Computed values

Task: estimate the G0W0@r²SCAN result for AlYCaSi2 in Pnma, #62 (start: r²SCAN).
Answer: Fermi-level renormalisation factor Z from single-shot GW on r²SCAN 0.70, Fermi-level band narrowing in r2SCAN-based single-shot GW 0.00 % and occupied band width W_occ (G0W0 starting from r²SCAN) 6.02 eV

Q: What does G0W0@r²SCAN give for Sc15ZnN16 in Im-3m, #229 (start: r²SCAN)?
A: The Fermi-level renormalisation factor Z from single-shot GW on r²SCAN is 0.66, the Fermi-level band narrowing in r2SCAN-based single-shot GW is -2 % and the occupied band width W_occ (G0W0 starting from r²SCAN) is 5.43 eV.

Q: What does G0W0@r²SCAN give for In2LiS4 in Fd-3m, #227 (start: r²SCAN)?
A: The Fermi-level renormalisation factor Z from single-shot GW on r²SCAN is 0.58, the Fermi-level band narrowing in r2SCAN-based single-shot GW is 1 % and the occupied band width W_occ (G0W0 starting from r²SCAN) is 5.65 eV.